DFT results

compound	symmetry	method	result
CuPt3Ba8	R-3m	r²SCAN, with independent particles	193 nm k value of the film 0.85; thin-film refractive index (n) at λ = 193 nm 0.81
ReWB4	P-6m2	r²SCAN, with independent particles	193 nm k value of the film 2.29; thin-film refractive index (n) at λ = 193 nm 2.24; thickness needed to block 193 nm light to OD 3 45 nm
InHf3B4	P-6m2	r²SCAN, with independent particles	193 nm k value of the film 1.89; thin-film refractive index (n) at λ = 193 nm 1.98; thickness needed to block 193 nm light to OD 3 56 nm
VAl2O5	Cmcm	r²SCAN+U with the gap of HSE06, with independent particles	193 nm k value of the film 0.48; thin-film refractive index (n) at λ = 193 nm 2.01
Ga3In3TeSe5Cl6	P-1	r²SCAN with the gap of HSE06, with independent particles	193 nm k value of the film 1.09; thin-film refractive index (n) at λ = 193 nm 2.18
Fe2AgSe3	Pnma	r²SCAN with the gap of HSE06, with independent particles	193 nm k value of the film 1.04; thin-film refractive index (n) at λ = 193 nm 2.13
NaCa2Zn4N4F	P21/m	r²SCAN with the gap of HSE06, with independent particles	193 nm k value of the film 1.35; thin-film refractive index (n) at λ = 193 nm 2.22
HgGeTe	P3m1	r²SCAN, with independent particles	193 nm k value of the film 1.60; thin-film refractive index (n) at λ = 193 nm 0.74; thickness needed to block 193 nm light to OD 3 72 nm
BeMn2B	Amm2	r²SCAN, with independent particles	193 nm k value of the film 2.04; thin-film refractive index (n) at λ = 193 nm 1.81; thickness needed to block 193 nm light to OD 3 52 nm
Sn2Th3S3	I4/mmm	r²SCAN+rVV10, with independent particles	193 nm k value of the film 2.00; thin-film refractive index (n) at λ = 193 nm 1.96; thickness needed to block 193 nm light to OD 3 53 nm
ilmenite (iron(II) titanate)	-	r²SCAN with the gap of HSE06, with independent particles	193 nm k value of the film 0.91; thin-film refractive index (n) at λ = 193 nm 2.31
zinc-blende cobalt mononitride	-	r²SCAN+rVV10, with independent particles	193 nm k value of the film 1.48; thin-film refractive index (n) at λ = 193 nm 1.17
Sc4NiN4H	I4/mmm	r²SCAN, with independent particles	193 nm k value of the film 1.47; thin-film refractive index (n) at λ = 193 nm 2.46
V11Ti2Ga11O48	P1	r²SCAN with the gap of HSE06, with independent particles	193 nm k value of the film 1.21; thin-film refractive index (n) at λ = 193 nm 2.18
Pd7Ga2O10	C2/m	r²SCAN, with independent particles	193 nm k value of the film 1.47; thin-film refractive index (n) at λ = 193 nm 2.04
yttrium scandate	Ibca	r²SCAN with the gap of HSE06, with independent particles	193 nm k value of the film 0.31; thin-film refractive index (n) at λ = 193 nm 2.79